V_In close to the interface of HfO2 and In-terminated InAs(001), 3.5 Å into the InAs from interface 2, the lower cation-terminated (001) face of InAs against HfO2, at a site bonded to 4 As
functional: HSE
remark: one site in one model; a metastable level; not converged with the cell's size; this method missed its lab check; includes rebonding
defect level above the InAs VBM for a change of charge from 0 to -1 with atoms frozen in the initial-state geometry: 0.84 eV
reorganization energy in the final charge state, q = 0 → -1: 0.65 eV
mass-weighted structural difference between the equilibrium geometries in charge states 0 and -1: 10.6 amu^½ Å